Computed values

formula  space group  case  method  remark  result
formation of cyclo[CH(O)CHCHCHCHCH]* and H* from cyclo[CH(O)CHCHCH2CHCH]* on the Ir(100) facet  -  -  r²SCAN+rVV10//rev-vdW-DF2  not checked against measurements  energy of reaction with all species adsorbed separately -0.42 eV
rhombohedral Bi2Te3  -  Au interstitial defect  HSE  a lower state may be missing; a charge may not be stable; a further charge may be stable; this method missed its lab check  maximum stable charge state 3 e
Mg-substituted polar orthorhombic Hf0.5Zr0.5O2 with Mg on 3.12% of cation sites, having compensating vacancies on 1.56% and uncompensated vacancies on 1.56% of its O sites  -  no applied stress, one quasirandom Zr16Hf15MgO62 supercell, single-domain homogeneous reversal, Pbcm-mediated, O crossing from one side of the cation planes to the other  HSE06 on r²SCAN+rVV10 geometries  -  calculated Eg (at the transition state) 2.17 eV
SiH3OCH3* → CH3O* + SiH3* on HfSi(210) (Si-term., b < c < a)  -  -  rev-vdW-DF2  this method missed its lab check  reaction barrier measured from the adsorbed reactant 0.24 eV; apparent activation energy relative to the gas-phase reactant -1.43 eV
Co  P63/mmc  F trapped at a vacancy, ferromagnetic, F next to 9 Co  PBEsol on rescaled RPBE geometries  not checked against measurements  interstitial F–vacancy binding energy without zero-point correction (positive = attractive) 3.07 eV; F–vacancy binding energy (relative to interstitial F, positive for attraction, including RPBE zero-point energy) 3.10 eV
the intermediate in the aqueous cleavage of the Sc-N bond of ScF2(H2O)-NHSc(OH)2(H2O) (a cluster model of ScN) by HF  -  3 further explicit waters, etchant at 1 mol/L, a path on which the metal first binds the new group; at this point: with the bond whole and a new group other than water on the metal  B3LYP-D4/C-PCM  -  r(Sc–N_leaving) 2.207 Å
sapphire (Al2O3)  -  Ga–Cu defect pair (Ga_Al–Cu_i), charge +3, spin 1, about C1 symmetry, nucleus: Ga with 6 O at 1.85 to 2.20 Å, part of the defect, 3.78 Å from the atom with the most spin  DD-PBE0 on HSE06 geometries  the isotropic part lacks core polarization  isotropic hyperfine parameter a(⁶⁹Ga) -3.63 MHz; ⁶⁹Ga anisotropic hyperfine parameter b (A∥ = a + 2b) 0.74 MHz
the reaction Hhfac* → hfac* + H* on Rh(100)  -  Hhfac: hexafluoroacetylacetone (enol), hfac: hexafluoroacetylacetonate  rev-vdW-DF2  -  transition-state O–H bond length for the bond being broken 1.36 Å; magnitude of the TS imaginary frequency with the slab atoms held fixed 1214 1/cm; net Bader charge of the adsorbate at the transition state -0.86 e; zero-point energy contribution to the forward activation barrier -0.20 eV
zinc-blende GaSb  -  N incorporated on the Sb sublattice, electrically neutral  PBEsol (partly with r²SCAN force constants) + T-matrix  not checked against measurements; the host's gap nearly or wholly closes in this functional; sensitive to a small gap between the defect's levels  lowest-lying phonon scattering resonance frequency, phase-shift derived, sharp or broad 2.4 THz
an adlayer of P(CH3)3 on Al/Cu-terminated θ-CuAl2(101)  -  1.41 nm² cell  optB88-vdW//rev-vdW-DF2  not checked against measurements; the surface itself rearranges; at best metastable in rev-vdW-DF2; a forced packing, past saturation  E_ads per adsorbate at 4.3 nm⁻² (average, negative = bound) -0.43 eV
a-In–Ga–Zn–O with cation ratio In:Ga:Zn = 10:1:1  -  metal with a share of the trapped electrons at interstitial H (charge -1; with two electrons trapped on metals)  LAK ΔSCF on r²SCAN geometries  not checked against measurements; a learned potential made the glass; without the cell's charged background, about 0.2 eV higher per unit of positive charge; most sites may ionize in a larger cell; some sites aren't minima in HSE06; most sites include a lasting rearrangement of the glass; most sites are probably less stable than at charge +1  In 3d XPS binding-energy shift from the element's average in the defect-free film (mean over 43 In-occupied sites) -0.34 eV; min. ΔBE(In 3d) (43 In sites, vs. mean In BE of the defect-free film) -1.01 eV; highest In 3d core-level shift among 43 In sites, relative to the mean In 3d binding energy of the defect-free film 0.00 eV; mean In 3d core-level binding-energy shift over the 9 sites bonded to 3 O (relative to the In mean in the defect-free film) -0.41 eV; mean In 3d core-level binding-energy shift over the 27 sites bonded to 4 O (relative to the In mean in the defect-free film) -0.30 eV; mean In 3d core-level binding-energy shift over the 7 sites bonded to 5 O (relative to the In mean in the defect-free film) -0.41 eV
the aqueous cleavage of the Ge-Si bond of Ge(SiH3)2(OH)-SiH3 (a cluster model of SiGe) by OH⁻ with N(CH3)4⁺  -  3 further explicit waters, etchant at 1 mol/L, its parts already together, associative path  LC-ωPBE-D3(BJ)/SMD//B3LYP-D4  this method missed its lab check; no saddle was found, so a constrained structure stands in for it  ΔG_TS2 relative to the free reactants (Ge-Si breaking, T = 25 °C) 95.2 kJ mol⁻¹
reaction of SiH2I2 with HN(CH3)2 to form SiHI2N(CH3)2 and H2 in the gas phase  -  -  transition-state theory with Eckart tunneling on ωB97M-V//ωB97X-D3(BJ)  this method missed its lab check on rates  log10 of the per-collision reaction probability at 100 °C in the high-pressure limit -20.7; log10 of the per-collision reaction probability at 200 °C in the high-pressure limit -17.7; log10 of the per-collision reaction probability at 300 °C in the high-pressure limit -15.6; log10 of the per-collision reaction probability at 400 °C in the high-pressure limit -14.1
Pd2Si  P-62m  W on Pd's site, the lowest of the inequivalent sites  optB86b-vdW on r²SCAN geometries  not checked against measurements  solution energy of W relative to bulk W and bulk Pd 2.36 eV
amorphous In-Ga-Zn oxide (In:Ga:Zn = 3:2:1)  -  O atom (bonded to 1 In and 2 Ga; 2.36 Å from the defect) at an O vacancy (charge +2; the missing O was bonded to 1 In and 2 Ga; nearest metals Ga at 1.7 Å, In at 2.4 Å, Ga at 2.9 Å, Ga at 3.0 Å and In at 3.4 Å)  HSE06 on r²SCAN geometries  such values missed their lab check; a learned potential made the glass; includes a lasting rearrangement of the glass  C_Q (e²qQ/h) of ¹⁷O 5.16 MHz
GaSb (space group F-43m) doped with 2.7×10²⁰ cm⁻³ S occupying 1.56% of the Sb sublattice  -  neutral dopants in a periodic supercell, lattice constants fixed at the undoped r2SCAN+rVV10 values, without SOC  TASK on r²SCAN geometries  not checked against measurements; the conduction band edge is ill-defined  doping-induced shift of the lowest level of the split conduction band edge -0.318 eV; spectral weight of the lowest level formed by splitting of the conduction band edge Ec 47 %; shift with doping of the next-to-lowest level of the split conduction band minimum (CBM) 0.095 eV; spectral weight of the second-lowest sublevel of the split CBM 46 %